Task: estimate the r2SCAN+rVV10 result for monolayer TiS3 on IrTe2.
Answer: unrelaxed work of separation 0.363 J/m² and change of vacuum level on adding the sheet 0.051 eV

Q: What does r2SCAN+rVV10 give for monoclinic Lu2WO6(100) on a cubic BeSe(110) substrate?
A: The work of separation is 0.98 J/m² and the interface dipole is -2.04 eV.